{"compound": "zinc-blende GaAs", "space_group": "F-43m", "system": "Si on As's site next to Si on As's site, charge -1, spin 1/2, about C2v symmetry, nucleus: As with 4 Ga at 2.44 to 2.48 Å, 4.01 Å from the atom with the most spin, mean of 4 alike", "method": "r2SCAN on HSE06 geometries", "remark": "probably depends on the cell's size", "⁷⁵As nuclear quadrupole coupling constant [MHz]": -12.6, "N↑ − N↓ in the atom's Voronoi cell [electrons]": 0.015}